Simulation summary

[transition-state theory on r2SCAN+rVV10] Cl-covered Si(001)-2×1 with rebonded SB steps, reaction GeH4(g) + Cl* → GeH3* + HCl(g) (exchange with a surface group; the two bonds swap partners) at a surface Si atom that is rebonded to a step, 4.73 nm² simulation cell (remark: not checked against measurements): base-10 logarithm of the per-site rate (s⁻¹, per free site) of barrier crossing from the gas at 1 Torr and 400 °C = -8.4, base-10 logarithm of the per-site rate (s⁻¹, per free site) of barrier crossing from the gas at 1 Torr and 600 °C = -5.6, base-10 logarithm of the per-site rate (s⁻¹, per free site) of barrier crossing from the gas at 1 Torr and 800 °C = -3.8, base-10 logarithm of the per-site rate (s⁻¹, per free site) of barrier crossing from the gas at 1 Torr and 1000 °C = -2.6, log k (base 10, s⁻¹) referenced to the adsorbed state, T = 400 °C = -0.4
[transition-state theory on HSE06-D3(BJ)//r2SCAN+rVV10 with a ωB97M-V cluster correction] amorphous SiO2 with 4.1 × 10¹⁴ Si-CH3 groups/cm², etch step (*O)3Si(CH3) + HCl(g) → (*O)3SiCl + CH4(g) (HCl replacing CH3), initial d(Si-O) = 1.62, 1.64, 1.67 Å and d(Si-C) = 1.85 Å at the reacting Si, 1.85 Å bond broken, cell area 1.45 nm² (remark: r2SCAN+rVV10 missed its lab check on barriers; may include the release of crowding strain; one patch of a glass that a learned potential made; one site of one small amorphous model): log10 reaction rate (s⁻¹ per free site, from gas, 1 Torr, 25 °C) = -28.4, log10 reaction rate (s⁻¹ per free site, from gas, 1 Torr, 250 °C) = -15.1, log10 reaction rate (s⁻¹ per free site, from gas, 1 Torr, 600 °C) = -7.9, decadic logarithm of the barrier-crossing rate constant in s⁻¹ from the adsorbed state at 25 °C = -23.6, decadic logarithm of the barrier-crossing rate constant in s⁻¹ from the adsorbed state at 250 °C = -8.5, decadic logarithm of the barrier-crossing rate constant in s⁻¹ from the adsorbed state at 600 °C = -0.5
[transition-state theory on HSE06-D3(BJ)//r2SCAN+rVV10 with a ωB97M-V cluster correction] Si0.5Ge0.5(100)-(2×1) with its dimer atoms each bearing one Cl, etch step (*Ge)(*Si)SiCl2 + HCl(g) → (*Ge)SiCl3 + *SiH (HCl breaking the Si-Si back bond; once the site has reacted with 1 Cl2), in-plane supercell area: 1.22 nm2 (remark: r2SCAN+rVV10 missed its lab check on barriers; includes the strain of a crowded layer; one random arrangement of the alloy): log10 of the rate per empty site in s⁻¹ for gas-phase reactant at 1 Torr crossing the barrier at 25 °C = -26.0, log10 of the rate per empty site in s⁻¹ for gas-phase reactant at 1 Torr crossing the barrier at 250 °C = -13.8, log10 of the rate per empty site in s⁻¹ for gas-phase reactant at 1 Torr crossing the barrier at 600 °C = -7.2, common logarithm of the elementary-step rate constant in s⁻¹ at 25 °C, referenced to the adsorbed state = -19.4, common logarithm of the elementary-step rate constant in s⁻¹ at 250 °C, referenced to the adsorbed state = -6.4